Computed values

monoclinic Eu2CN2Cl2(100) (C2/m), 14.2 Å slab | DFT-HSE06 | E_vac − E_VBM: 2.8 eV